Within DFT (r2SCAN), AuSbTe2 [#38] is found to have an electronic density of states near the Fermi level (within about 0.2 eV) of 0.383 states/eV per atom and a mean Fermi speed of 8.835 10⁵ m/s. Within SevenNet-l3i5 (machine-learned potential), SnGe3Se3Te [#38] is found to have a formation energy per atom of -0.24 eV/atom. Within hybrid DFT (HSE06), Ti8Ru3Ag [#123] is found to have a C33 of 214.2 GPa, a C44 of 85.14 GPa, a Poisson's ratio (Hill) of 0.271, an aggregate compressional wave velocity V_P of 6.204 km/s, a v_t (polycrystal) of 3.475 km/s and a Debye temperature Θ_D from the average sound velocity of 460.6 K. Within LAK, ScMn2B6 [Immm] (on the lattice of YMn2B6) is found to have a net magnetic moment μ of 0.47 Bohr magnetons per atom.